Calculated properties

Formula	Case	Functional	Remark	Bond length d(O-C) [angstrom]	Δz above the uppermost heavy atom of the adsorbate-free surface [angstrom]
α-cristobalite SiO2(101) slab terminated by 2.4 Me3SiO and 2.4 OH groups per nm² of surface	O atom (in CO2; bonded to C) of reacted CO2 (turned into C2H3O2 (with CH3 from the slab, on Si)), coverage 0.61 per nm²	r2SCAN+rVV10	one of several forms of this termination; other products may be lower	1.21	0.8